First-principles data

compound & space group & system & theory & remark & result \\
\hline
gaseous NbF5(OH2) & - & name: aquapentafluoroniobium & binary-encounter-Bethe (BEB) theory on Hartree-Fock orbitals with an ωB97M-V threshold & not checked against measurements; its ionization threshold is unsure; Hartree-Fock's electronic state may differ from DFT's & total ionization cross section at an incident electron energy of 15 eV 0.0324 Å²; total ionization cross section at an incident electron energy of 20 eV 0.672 Å²; total ionization cross section at an incident electron energy of 30 eV 3.66 Å²; total ionization cross section at an incident electron energy of 50 eV 7.13 Å²; total ionization cross section at an incident electron energy of 70 eV 8.79 Å²; total ionization cross section at an incident electron energy of 100 eV 9.70 Å² \\
Ga1 In1 O4 Zn1 & P2/m, monoclinic & zinc on the gallium site paired with zinc on the gallium site (ZnGa–ZnGa), Ga and Zn ordered in rows, charge 0, spin 1, about C2h symmetry, nucleus: Ga with 5 O at 1.86 to 2.20 Å, 3.8 Å from the atom with the most spin, mean of 4 alike & r²SCAN on HSE06 geometries & - & e²qQ/h for ⁶⁹Ga 12.7 MHz; Voronoi spin population of the atom 0.000 electrons \\
F-terminated amorphous Al₂O₃ (7.2 F nm⁻²) & - & reaction [C6H7N]* + MoO2Cl2 → [C6H7N]·MoO2Cl2 at a full inhibitor layer of aniline (bound by aniline → aniline*; 0.9 per nm²), 1.11 nm² cell & ωB97M-V//r²SCAN+rVV10 & not checked against measurements; one patch of a glass that a learned potential made; the slab has a lower form & transition-state level, with the zero of energy at the separated reactants 0.50 eV; activation barrier from the adsorbed state 1.46 eV; adsorbed-product state energy with respect to the isolated reactants 0.50 eV; ΔE, separated reactants → separated products 1.50 eV \\
Ga₂O₃ in the amorphous phase & - & Ga atom (bonded to 5 O at 1.84 to 2.01 Å), defect-free, quenched sample 4 & r²SCAN with semicore states & such values missed their lab check; a learned potential made the glass & gallium-71 quadrupolar coupling C_Q -11.3 MHz \\
Hf(OtBu)4 adsorbed on bare Mo(110) & - & coverage 0.65 per nm², intact & vdW-DF2 & the same calculation in r2SCAN+rVV10 missed its lab check & energy of adsorption, negative when adsorption is favorable -1.32 eV \\
surface reaction CH₂N(C)CH₂(a) → CH₂NC(a) + CH₂(a) over Ni-terminated Ni₂Si(100) (δ phase, axes b < a < c) & - & - & optB88-vdW//rev-vdW-DF2 & the same calculation in rev-vdW-DF2 missed its lab check & forward activation barrier from the adsorbed reactant 1.15 eV \\
surface reaction CH₃CH_ads → CH₂CH_ads + H_ads on CoAl(110), Al/Co termination & - & - & harmonic transition-state theory on rev-vdW-DF2 & this method missed its lab check on barriers & log10(k_f/s⁻¹) at 200 °C 8.8; log10(k_f/s⁻¹) at 300 °C 9.3; log10(k_f/s⁻¹) at 400 °C 9.7; lg(k_rev/s⁻¹) at 300 °C, site-normalised, unit coverages 5.4 \\
β-Si₃N₄ & - & phosphorus atom occupying a nitrogen lattice site (PN), on the N site with 3 Si neighbours at a mean 1.74 Å, net spin 0 μB at charge 0 and 1 μB at charge -1 & DD-r²SCAN & one charge is never the lowest (negative U); such values missed their lab check & E_em^vert (e⁻ capture, initial q = 0) 0.09 eV; vertical optical transition energy for electron ionization at q = -1 3.13 eV; vertical emission energy for radiative hole capture at charge state -1 3.82 eV; vertical photoionisation energy for hole release from charge state 0 6.86 eV \\
clean AlN(112̄0) slab & - & reaction GaCl(g) → GaCl* (adsorption of a growth species), 1.07 nm² cell & r²SCAN+rVV10 & - & change in the cell's outward dipole (with the molecule adsorbed, from the slab before adsorption) -0.03 e Å \\
amorphous InGaZnO_x (In/Ga/Zn molar ratio 2/1/3) & - & O atom (neighbours Zn at 1.94 Å (which has 4 O), Zn at 2.02 Å (4 O), In at 2.05 Å (5 O); 2.37 Å from the defect) at interstitial H (charge -1; as H on metal; nearest metals Zn at 1.6 Å, Zn at 1.9 Å, Zn at 2.1 Å, Zn at 2.3 Å and Zn at 3.0 Å) & LAK ΔSCF on r²SCAN geometries & not checked against measurements; a learned potential made the glass; usually not the lowest form at this charge; without the cell's charged background, about 0.2 eV higher per unit of positive charge & O 1s chemical shift in binding energy, referenced to the average of all O sites in the defect-free film -0.59 eV \\
SF₄ on hydroxylated monoclinic ZrO₂(1̄11) with 4.5 bridging OH per nm² & - & coverage 0.75 per nm², reacted: split into SF3 (on O and Zr) and F (on Zr), 1 S-F bond opened & r²SCAN+rVV10 & not checked against measurements; other products may be lower & adsorption energy with surface reaction, referenced to the gas-phase molecule (exothermic negative) -1.48 eV \\
the aqueous cleavage of the B-O bond of B(OH)2-OSi(OH)3 (a cluster model of borosilicate glass) by HF & - & 3 further explicit waters, etchant at 1 mol/L, associative path & B3LYP-D4/C-PCM & this method missed its lab check & ΔG at 25 °C from the lower to the upper of the two points defining the ωB97M-V barrier 39.1 kJ/mol \\